First-principles data

With HSE06 on r2SCAN geometries, we obtain for an O atom (neighbours In at 2.08 Å (which has 4 O), In at 2.18 Å (5 O), In at 2.28 Å (6 O), In at 2.33 Å (5 O); 2.65 Å from the defect) at an O vacancy (charge +2; the missing O was bonded to 3 In and 1 Ga; nearest metals In at 1.7 Å, Ga at 2.5 Å, In at 2.5 Å, In at 2.6 Å and Zn at 3.0 Å) in low-density amorphous InGaZnO4 (5.53 g/cm³) (remark: such values missed their lab check; a learned potential made the glass; includes a lasting rearrangement of the glass) a C_Q(¹⁷O) of -2.89 MHz and an EFG asymmetry parameter η of 0.59.

Calculations on an O atom (bonded to 2 In and 1 Ga; to 3 In and 1 Ga without the defect; 2.05 Å from the defect) at an O vacancy (charge 0; the missing O was bonded to 4 In; nearest metals In at 1.9 Å, In at 2.1 Å, In at 2.3 Å, In at 3.0 Å and Ga at 3.2 Å) in amorphous In-Ga-O with In:Ga = 3:1 with HSE06 on r2SCAN geometries (remark: such values missed their lab check; a learned potential made the glass; it may ionize in a larger cell) yield a C_Q(¹⁷O) of 3.53 MHz.

With DFT (r2SCAN), we obtain for an O atom (bonded to 2 Ga and 2 Zn; to 2 Ga and 1 Zn without the defect; 2.92 Å from the defect) at an O vacancy (charge 0; the missing O was bonded to 2 In and 2 Zn; nearest metals Zn at 1.7 Å, In at 2.2 Å, In at 2.6 Å, Zn at 3.0 Å and Ga at 3.1 Å) in amorphous In-Ga-Zn oxide (In:Ga:Zn = 1:1:2) (remark: such values missed their lab check; a learned potential made the glass) a C_Q(¹⁷O) of 3.08 MHz and an EFG asymmetry parameter η of 0.27.